CuNi2Ag3Al2 (Pmm2) by r2SCAN → electronic density of states near the Fermi level (within about 0.4 eV) 0.406 states/eV per atom, E_mix (ref. Cu3Ag3Al2 and Ni3Ag3Al2, both Pmm2) -9.231 meV atom⁻¹
Zn8Ti3Zr (P3m1, trigonal), neutral titanium vacancy (next to 4 Ti and 12 Zn), 36-atom supercell by r2SCAN → electronic density of states near the Fermi level (within about 0.4 eV) 0.473 states/eV per atom, electron spin polarization in an energy window around EF -2.86 %, net spin magnetic moment per cell 13.97 Bohr magnetons, largest local magnetic moment (spin contribution) 1.474 Bohr magnetons
Hf3ZrRh2 (P4mm) by LDA → electronic density of states near the Fermi level (within about 0.4 eV) 0.819 states/eV per atom
Sc4IrPt2Zn (R-3m) by vdW-DF3-opt2 → electronic density of states near the Fermi level (within about 0.4 eV) 0.612 states/eV per atom
CrTiN2 (P-3m1, trigonal), cobalt atom occupying a chromium lattice site (site 2 of 2), site fraction 1/12 by PBEsol (remark: not the ground state) → electronic density of states near the Fermi level (within about 0.4 eV) 0.618 states/eV per atom, electron spin polarization in an energy window around EF 34.77 %, net spin magnetic moment per cell 27.1 Bohr magnetons, largest local magnetic moment (spin contribution) 2.130 Bohr magnetons
ZrTi2Nb2N5 (I4mm), C substituting for N (next to 5 Ti and 1 Zr), 1 in 25 by HSE06 → electronic density of states near the Fermi level (within about 0.4 eV) 0.304 states/eV per atom
BaAuIn2Ge (I4mm), neutral In-on-Au antisite, 25-atom cell by r2SCAN → electronic density of states near the Fermi level (within about 0.4 eV) 0.295 states/eV per atom
Ni7Pd3 (P-6m2, hexagonal), iron atom occupying a nickel lattice site (site 2 of 4), x_Fe = 14.3% by WC → electronic density of states near the Fermi level (within about 0.4 eV) 1.445 states/eV per atom, electron spin polarization in an energy window around EF -57.10 %, net spin magnetic moment per cell 7.422 Bohr magnetons, largest local magnetic moment (spin contribution) 2.618 Bohr magnetons
AlMoTiN (P-3m1, trigonal) by HSEsol+SOC → electronic density of states near the Fermi level (within about 0.4 eV) 0.454 states/eV per atom
Co5Fe (P-62m, hexagonal), copper atom occupying an iron lattice site, site fraction 1/6 by PBEsol → electronic density of states near the Fermi level (within about 0.4 eV) 1.147 states/eV per atom, electron spin polarization in an energy window around EF -37.93 %, net spin magnetic moment per cell 59.6 Bohr magnetons, largest local magnetic moment (spin contribution) 2.471 Bohr magnetons
CoFe2 (P-6m2, hexagonal), palladium atom occupying a cobalt lattice site, site fraction 1/18 by LDA → electronic density of states near the Fermi level (within about 0.4 eV) 1.728 states/eV per atom, electron spin polarization in an energy window around EF -14.02 %, net spin magnetic moment per cell 109.2 Bohr magnetons, largest local magnetic moment (spin contribution) 2.339 Bohr magnetons
Co8NbHf2Sc (R3m, rhombohedral), palladium atom occupying a cobalt lattice site (site 2 of 4), site fraction 1/24 by HSE06 → electronic density of states near the Fermi level (within about 0.4 eV) 0.791 states/eV per atom
Ru2LaBaGe2 (P4mm, tetragonal), nickel atom occupying a ruthenium lattice site, site fraction 1/8 by HSE06 → electronic density of states near the Fermi level (within about 0.4 eV) 0.524 states/eV per atom
ZnMn2O6 (P-31m, trigonal), neutral manganese vacancy, 27-atom supercell by AM05 → electronic density of states near the Fermi level (within about 0.4 eV) 0.421 states/eV per atom, electron spin polarization in an energy window around EF 70.19 %, net spin magnetic moment per cell 5.035 Bohr magnetons, largest local magnetic moment (spin contribution) 2.092 Bohr magnetons
AlNiCoTi (F-43m, cubic), gold atom occupying a cobalt lattice site, site fraction 1/8 by MS-B86bl → electronic density of states near the Fermi level (within about 0.4 eV) 0.823 states/eV per atom
Au2ZrHf (P4mm, tetragonal), neutral gold vacancy (next to 8 Au, 2 Hf and 4 Zr), 32-atom supercell by PBEsol → electronic density of states near the Fermi level (within about 0.4 eV) 0.541 states/eV per atom
GaRh2CaGe (I4mm, tetragonal), zinc atom occupying a gallium lattice site, site fraction 1/5 by PBEsol → electronic density of states near the Fermi level (within about 0.4 eV) 0.418 states/eV per atom
Sn3Ir4La2Ge (P-4m2, tetragonal), neutral tin vacancy (4-fold site), 30-atom supercell by vdW-DF-cx → electronic density of states near the Fermi level (within about 0.4 eV) 0.546 states/eV per atom
NiAs-type AlAs (P6_3/mmc, hexagonal), selenium atom occupying an aluminum lattice site, site fraction 1/18 by HSE06 → electronic density of states near the Fermi level (within about 0.4 eV) 0.158 states/eV per atom
CuNi3CaB (P6/mmm, hexagonal), silver atom occupying a copper lattice site, site fraction 1/6 by r2SCAN → electronic density of states near the Fermi level (within about 0.4 eV) 0.359 states/eV per atom
Y5Ge3O (P6_3/mcm, hexagonal), chlorine atom occupying an oxygen lattice site, site fraction 1/4 by r²SCAN+rVV10 → electronic density of states near the Fermi level (within about 0.4 eV) 0.455 states/eV per atom
Hf3Si2 (P4/mbm, tetragonal), copper atom occupying a hafnium lattice site (6-fold site), site fraction 1/18 by PBEsol → electronic density of states near the Fermi level (within about 0.4 eV) 0.606 states/eV per atom
YGe (C2/c, monoclinic), neutral carbon interstitial, 32-atom supercell by HSE06 → electronic density of states near the Fermi level (within about 0.4 eV) 0.450 states/eV per atom
AlGa2InAs4 (C2/m, monoclinic), neutral copper interstitial, 32-atom supercell by HSE06 → electronic density of states near the Fermi level (within about 0.4 eV) 0.246 states/eV per atom